According to PBE, Zn3PBi (space group Pmm2) (+2.4% biaxial strain in the (001) plane) has a density of states within about 0.2 eV of the Fermi level of 0.243 states/eV per atom and a mean in-plane stress, positive in tension of 1.360 GPa.
According to TPSS, niobium(IV) carbide (NbC) (space group P63/mmc) (at the lattice parameters of NbN) has a density of states within about 0.2 eV of the Fermi level of 0.707 states/eV per atom and a mean Fermi velocity of 4.099 10⁵ m/s.
At the r2SCAN level, Ag2Cu3InSn2 (space group Pm) (3 GPa) shows a density of states within about 0.2 eV of the Fermi level of 0.320 states/eV per atom.
According to r2SCAN, lutetium nickel borocarbide (LuNi2B2C) (space group I4/mmm) (4 GPa) has a density of states within about 0.2 eV of the Fermi level of 0.465 states/eV per atom.
According to PBE, B2 CeMg (space group Pm-3m) (remark: doubtful) has a density of states within about 0.2 eV of the Fermi level of 3.382 states/eV per atom, a spin polarisation near the Fermi level of 62.73 % and an elastic constant C11 of 30.19 GPa.
According to PBE+D3(BJ), ordered Zn3P0.5As1.5 (space group R-3m) (remark: doubtful) has a density of states within about 0.2 eV of the Fermi level of 0.194 states/eV per atom.
According to PBE, HfNbC2 (space group P-6m2) has a density of states within about 0.2 eV of the Fermi level of 0.690 states/eV per atom and a mean Fermi velocity of 2.991 10⁵ m/s.
At the PBEsol level, Ti2NbVN4 (space group Pmmm) (-1% biaxial strain in the (001) plane) shows a density of states within about 0.2 eV of the Fermi level of 0.544 states/eV per atom, an energy relative to the unstrained cell of 3.674 meV/atom and a mean in-plane stress, positive in tension of -6.194 GPa.